DFT results

Within r2SCAN+U, with HSE06's ε∞, SrMn(CO3)2 (P6_3/m) is found to have a static dielectric constant of 9.1. BaWNF5 (Pmn2_1) was studied in hybrid DFT (HSE06), where its static dielectric constant equals 7.3. CaMgZn2O4 (Pmn2_1) was studied in DFT (r2SCAN), where its static dielectric constant equals 7.8. Mg5WC4 (Pmmn) was studied in r2SCANh, where its static dielectric constant equals 13.8. CaHgO2 (R-3m) was studied in r2SCAN0, where its static dielectric constant equals 6.7. Within HSE06+D3, Sb2OSeS (C2/m) is found to have a static dielectric constant of 64.1. Within DFT (r2SCAN), tantalum oxyphosphate (TaO(PO4)) (Cc) is found to have a static dielectric constant of 54.3. Within DFT (r2SCAN), Al3O3(PO4) (P31m) is found to have a static dielectric constant of 6.3. Within DFT (r2SCAN), Hf3Ni3Sb4 (I-43d) is found to have a static dielectric constant of 43.9. HfSiO4 (P6422) was studied in PBE0, where its static dielectric constant equals 4.4. Measurements on HfSiO4 (amorphous) find a static permittivity of 11. LaO(O3) (Pmn2_1) was studied in r2SCAN+rVV10, with HSE06's ε∞, where its static dielectric constant equals 13.4. V2Mo2O11 (Pmn2_1) was studied in r2SCAN+U, where its static dielectric constant equals 38.3. Within PBE0, Ba2SiO3(CN2) (P-62m) is found to have a static dielectric constant of 8.3. Within HSEsol, AgAuICl (Cc) is found to have a static dielectric constant of 6.1. Within r2SCANh, wolframite-type magnesium tungstate is found to have a static dielectric constant of 13.1. Experiment gives MgWO4 (P2/c) a static permittivity of 18 (298 K, eps11 component, 5-500 kHz). LaAlN2 (P3_121) was studied in hybrid DFT (HSE06), where its static dielectric constant equals 19.0.